Task: estimate the r2SCAN with semicore states result for a Zn atom (bonded to 4 O at 1.94 to 2.02 Å) in reduced-density amorphous InGaZnO4 (ρ = 5.24 g cm⁻³) (undefected host, quenched structure no. 2) (remark: such values missed their lab check; a learned potential made the glass).
Answer: electric quadrupole interaction constant C_Q(⁶⁷Zn) 55.6 MHz

Task: estimate the r2SCAN meta-GGA result for a Zn atom (bonded to 4 O; 3.64 Å from the defect) at interstitial H (charge +1; as a hydroxyl; nearest metals Zn at 2.4 Å, Zn at 2.5 Å, Zn at 2.5 Å, Zn at 2.6 Å and Zn at 2.7 Å) in amorphous indium zinc oxide with an atomic In:Zn ratio of 1:5 (remark: such values missed their lab check; a learned potential made the glass; includes a lasting rearrangement of the glass).
Answer: electric quadrupole interaction constant C_Q(⁶⁷Zn) 24.8 MHz and quadrupolar asymmetry parameter η_Q 0.20

Q: What does LAK on r2SCAN geometries give for a Zn atom (bonded to 4 O; 2.53 Å from the defect) at interstitial H (charge -1; as a hydroxyl; nearest metals Zn at 2.5 Å, Zn at 2.5 Å, Zn at 2.5 Å, Zn at 2.6 Å and Zn at 3.1 Å) in amorphous In-Ga-Zn oxide (In:Ga:Zn = 1:1:4) (remark: such values missed their lab check; a learned potential made the glass; metals trap two of the electrons, and in HSE06 such forms are almost never as stable as charge +1)?
A: The electric quadrupole interaction constant C_Q(⁶⁷Zn) is 18.3 MHz.

Q: What does r2SCAN meta-GGA give for a Zn atom (bonded to 5 O at 1.97 to 2.21 Å) in amorphous oxide with a metal composition of In:Ga:Zn = 1:3:2 (undefected host, quenched structure no. 7) (remark: such values missed their lab check; a learned potential made the glass)?
A: The electric quadrupole interaction constant C_Q(⁶⁷Zn) is 24.5 MHz and the quadrupolar asymmetry parameter η_Q is 0.36.